{"compound": "divanadium trisulfide", "space_group": "#15", "method": "r²SCAN", "formation enthalpy [eV per atom]": -1.22}
{"compound": "GeO2", "space_group": "C2/m", "method": "a fit to the RPA's screening (on r2SCAN's bands)", "range-separation parameter of the model dielectric function [Å⁻¹]": 1.35}
{"compound": "dinickel trisulfide", "space_group": "#59", "method": "r2SCAN+rVV10", "net spin moment [μ_B/atom]": 0.00}
{"compound": "Sr2Be2Si15", "space_group": "R3", "method": "r²SCAN", "shear modulus μ [GPa]": 57.1, "tensile modulus [GPa]": 137}
{"compound": "InTe2", "space_group": "#9", "method": "r2SCAN+rVV10", "net spin moment [μ_B/atom]": 0.00}
{"compound": "Rh3Si", "space_group": "#51", "method": "r²SCAN", "formation enthalpy [eV per atom]": -0.31}
{"compound": "AgAu2BiO", "space_group": "#129", "method": "r2SCAN+rVV10", "volume per atom [Å^3/atom]": 17.2}
{"compound": "CoPd5Si2", "space_group": "#26", "method": "r²SCAN", "volume per atom [Å^3/atom]": 14.1}
{"compound": "SrSn2Se5", "space_group": "#2", "method": "r²SCAN", "formation enthalpy [eV per atom]": -0.88}
{"compound": "MnRuO4", "space_group": "#109", "method": "HSE06", "HSE06-calculated average altermagnetic (AM) splitting of opposite-spin bands [eV]": 0.135}
{"compound": "Y2CuFeO5", "space_group": "#62", "method": "r2SCAN+U", "compression modulus [GPa]": 140}
{"compound": "CaV4CoInSi", "space_group": "#12", "method": "r²SCAN", "net spin moment [μ_B/atom]": 0.00}